DFT (PBE) gives the (110) surface plane of Heusler GaMnCo2 (Fm-3m, #225) (8.1 Å film) a work function of 4.69 eV.

DFT (PBEsol) predicts that the (100) surface plane of TiHfN (Pmn2_1, #31) (6.2 Å film) has a work function of 3.26 eV.

RPBE gives the (010) surface plane of ordered Zr0.5Ti0.5Si (Pmc2_1, #26) (15.5 Å film) a work function of 3.63 eV.

DFT-LDA predicts that the (001) surface plane of NbTi2N3 (I4/mmm, #139) (12.8 Å film) has a work function of 3.41 eV.

DFT (PBEsol) gives the (0001) surface plane of ordered Zr0.25Ti0.75 (P6_3/mmc, #194) (4.7 Å film) a work function of 3.86 eV.

PBE+D2 gives a sheet of ZrTiSe4 (P2/m) (2 layers) a work function of 5.34 eV.

As measured, CuO (tenorite, C2/c) has a work function of 5.3 eV. WC predicts that the (101) surface plane of CuO (P4_2/mmc, #131) (5.1 Å film) has a work function of 5.86 eV.

r2SCAN meta-GGA predicts that the (010) surface plane of Ni2CoFe5 (Cmm2, #35) (9.6 Å film) has a work function of 4.90 eV.

r2SCAN meta-GGA predicts that a slab cut parallel to the (111) plane of IrSi2 (about 10 Å thick, with Al for the outermost Si) (remark: doubtful) has a work function of 4.13 eV.

DFT (PBE) predicts that the (100) surface of Hf4TiC5 (C2/m) (4.6 Å film) has a work function of 4.06 eV.

DFT (PBE) gives N substituting for C in a sheet of C (1 in 32) (remark: doubtful) a work function of 3.41 eV.

DFT (PBE) predicts that the (010) surface plane of VTiSi4 (Amm2, #38) (7.0 Å film) has a work function of 4.50 eV.

In the lab, Te (hexagonal, P3121) shows a work function of 4.95 eV. HSE06 hybrid DFT gives the (0001) surface plane of Te-I (15.9 Å film) a work function of 4.57 eV.

DFT (PBEsol) gives the (100) surface plane of FeB-type TiSi (12.9 Å film) a work function of 2.98 eV.

DFT-LDA predicts that a sheet of WPBr (R3m) (2 layers) (remark: doubtful) has a work function of 5.81 eV.

DFT (PBEsol) gives the Mg_Sb defect (site 1 of 2) in a sheet of GeSb2Te4 (1 in 8) (remark: doubtful) a work function of 4.72 eV.

DFT (PBE) predicts that the (11-20) surface plane of Al3NiPt (P3m1, #156) (4.1 Å film) has a work function of 4.71 eV.

r2SCAN+rVV10 predicts that the (110) surface plane of AgMg2Li (Fm-3m, #225) (11.8 Å film) has a work function of 3.97 eV.

DFT (PBEsol) predicts that the (100) surface plane of WGeSi (P4/nmm, #129) (11.4 Å film) has a work function of 4.86 eV.

DFT (PBEsol) gives a slab cut parallel to the (10-10) plane of Ti (about 10 Å thick, with Al for the outermost Ti) a work function of 4.65 eV.

DFT-LDA predicts that the (11-20) surface of AuAsTe2 (P3m1) (9.4 Å film) has a work function of 4.74 eV.

DFT (PBEsol) gives the (10-10) surface plane of 1T-PdTe2 (10.5 Å film) a work function of 4.85 eV.

DFT-LDA gives a two-dimensional crystal of ordered MoS0.75Te1.25 (Pm, #6) (1 layer) (remark: doubtful) a work function of 5.24 eV.

DFT (PBE) predicts that the (100) surface of YFe2Si2 (I4/mmm) (7.8 Å film) (remark: doubtful) has a work function of 4.41 eV.

DFT (PBEsol) predicts that a slab cut parallel to the (10-10) plane of AlSc2 (about 13 Å thick, with Li for the outermost Sc) has a work function of 3.82 eV.

DFT (PBEsol) predicts that the (110) surface plane of TaTiSi4 (C2/m, #12) (6.8 Å film) has a work function of 3.72 eV.

DFT (PBEsol) gives the (100) surface plane of NiCoHfSi2 (P4/nmm, #129) (3.7 Å film) a work function of 4.69 eV.

DFT (PBEsol) gives a (010) film of FeB4 (about 8 Å thick, with Ga for the outermost B) a work function of 4.63 eV.

MS2 gives a slab cut parallel to the (100) plane of TiSe (about 10 Å thick) a work function of 4.75 eV.

DFT-LDA gives the (100) surface plane of MnP-type NiGe (8.0 Å film) a work function of 4.74 eV.

r2SCAN meta-GGA predicts that P substituting for O in a sheet of NaOH (25% P) (remark: doubtful) has a work function of 4.62 eV.

DFT (PBE) predicts that the (110) surface plane of GeNiSi (F-43m, #216) (9.8 Å film) has a work function of 4.53 eV.